MoP2 [Cmc21], Sb substituting for Mo, 1 in 12 by PBEsol -> energy of substitution 5.1 eV